r²SCAN gives an O atom (bonded to 2 Ga and 1 Zn; 2.94 Å from the defect) at an O vacancy (charge +2; the missing O was bonded to 2 In and 1 Ga; nearest metals In at 2.3 Å, In at 2.5 Å, Ga at 3.0 Å, In at 3.2 Å and Ga at 3.4 Å) in amorphous-phase InGaZnO4 (remark: not checked against measurements; a learned potential made the glass; without the cell's charged background, about 0.2 eV higher per unit of positive charge; with the core hole its sign may differ) an initial-state contribution to the O 1s binding energy shift from the average over O atoms in the defect-free film of 0.65 eV and an O 1s binding energy shift in the initial-state approximation, relative to the same atom without the defect of 0.54 eV.